The (001) surface of ZrRh4Zn2Ga (space group P4/mmm) (ending in half a plane of ZnGa over 2 Rh) was studied in r2SCAN meta-GGA, where its outward displacement of the outermost Zn atoms relative to the slab centre equals -0.07 Å and its outward displacement of the outermost Ga atoms relative to the slab centre equals -0.42 Å.

the (10-11) ScAlTeO6 surface (space group P-31c, no. 163) (top layer a half layer of ScO2, then Al) was studied in r2SCAN meta-GGA, where its outward displacement of the outermost Sc atoms relative to the slab centre equals -0.39 Å and its outward displacement of the outermost O atoms relative to the slab centre equals 0.04 Å.

the (201) Cr3B2 surface (space group P4/mbm, no. 127) (top layer B, then Cr) was studied in r2SCAN meta-GGA, where its outward displacement of the outermost B atoms relative to the slab centre equals 0.00 Å.

the (11-2) Ba3Zn2As4 surface (space group C2/m, no. 12) (top layer Zn, then As) was studied in r²SCAN+rVV10, where its outward displacement of the outermost Zn atoms relative to the slab centre equals -0.44 Å.

The (011) surface of La4C2Br5 (space group Immm) (ending in half a plane of Br over Br and La) was studied in r²SCAN+rVV10, where its outward displacement of the outermost Br atoms relative to the slab centre equals -0.09 Å.

the (101) HfRh4Zn2Ga surface (space group P4/mmm, no. 123) (top layer a half layer of Zn, then Rh) was studied in r2SCAN meta-GGA, where its outward displacement of the outermost Zn atoms relative to the slab centre equals -0.11 Å.

Within r2SCAN meta-GGA, the (001) Sc2Mg2Ag surface (space group I4/mmm, no. 139) (top layer Mg, then Sc) is found to have an outward displacement of the outermost Mg atoms relative to the slab centre of -0.02 Å.

Within r2SCAN meta-GGA, the (010) Rb2Cu(H2P2O7)2·2H2O surface (space group P-1, no. 2) (top layer a half layer of O, then H) is found to have an outward displacement of the outermost O atoms relative to the slab centre of -0.28 Å.

Within r²SCAN+rVV10, the (110) cubic tripotassium antimonide surface (top layer K3Sb, then K3Sb) is found to have an outward displacement of the outermost Sb atoms relative to the slab centre of -0.21 Å.

the (010) MgMo3S4 surface (space group P-1, no. 2) (top layer S, then S and Mg) was studied in r2SCAN meta-GGA, where its outward displacement of the outermost S atoms relative to the slab centre equals 0.10 Å.

the (10-10) SrMgCoF6 surface (space group P-31c, no. 163) (top layer Co (out of MgCo), then a half layer of F, a half layer of F, Mg (out of MgCo) and Sr2F4) was studied in r²SCAN+U, where its outward displacement of the outermost Co atoms relative to the slab centre equals -0.26 Å.

the (103) YNi2Ge2 surface (space group I4/mmm, no. 139) (top layer Ni, then Ge) was studied in r2SCAN meta-GGA, where its outward displacement of the outermost Ni atoms relative to the slab centre equals -0.44 Å.

Within r2SCAN meta-GGA, the (110) EuSn3 surface (space group Pm-3m, no. 221) (top layer a half layer of Sn, then EuSn) is found to have an outward displacement of the outermost Sn atoms relative to the slab centre of -0.22 Å.

the (010) RbTiBr3 surface (space group P-1, no. 2) (top layer RbBr, then 2 Br) was studied in r²SCAN+U+rVV10, where its outward displacement of the outermost Br atoms relative to the slab centre equals 0.04 Å and its outward displacement of the outermost Rb atoms relative to the slab centre equals -0.40 Å.

the (10-13) 1T-tin(IV) selenide surface (top layer Se, then Se, Sn and Se) was studied in r²SCAN+rVV10, where its outward displacement of the outermost Se atoms relative to the slab centre equals -0.44 Å.

Within r²SCAN+rVV10, the (110) rocksalt lanthanum monobismuthide surface (top layer a half layer of LaBi, then LaBi) is found to have an outward displacement of the outermost La atoms relative to the slab centre of -0.24 Å and an outward displacement of the outermost Bi atoms relative to the slab centre of -0.03 Å.

the (20-1) La3Nb8O24 surface (space group C2/m, no. 12) (top layer a half layer of La2O2, then 2 O) was studied in r2SCAN meta-GGA, where its outward displacement of the outermost La atoms relative to the slab centre equals -0.17 Å and its outward displacement of the outermost O atoms relative to the slab centre equals 0.33 Å.

Within r2SCAN meta-GGA, the (110) Nb3P surface (space group P4_2/n, no. 86) (top layer Nb, then Nb and Nb) is found to have an outward displacement of the outermost Nb atoms relative to the slab centre of -0.24 Å.

the (102) DyBi2O4Br surface (space group P4/mmm, no. 123) (top layer O, then O and Bi) was studied in r2SCAN meta-GGA, where its outward displacement of the outermost O atoms relative to the slab centre equals -0.27 Å.

Within r2SCAN meta-GGA, the (001) surface of LaNi2P2 (space group I4/mmm) (ending in half a plane of La over P) is found to have an outward displacement of the outermost La atoms relative to the slab centre of -0.36 Å.

Within r2SCAN meta-GGA, the (010) Ba3Al10GeO20 surface (space group C2/m, no. 12) (top layer 2 O, then 2 Al) is found to have an outward displacement of the outermost O atoms relative to the slab centre of -0.01 Å.

Within r²SCAN+U+rVV10, the (010) MnInF3 surface (space group P-1, no. 2) (top layer F, then In) is found to have an outward displacement of the outermost F atoms relative to the slab centre of -0.20 Å.

the (111) Heusler DyPd2Sn surface (top layer a half layer of Dy, then Pd) was studied in r2SCAN meta-GGA, where its outward displacement of the outermost Dy atoms relative to the slab centre equals -0.19 Å.

The (10-14) surface of Hf2AlN (space group R-3m) (ending in Hf over AlN) was studied in r2SCAN meta-GGA, where its outward displacement of the outermost Hf atoms relative to the slab centre equals -0.26 Å.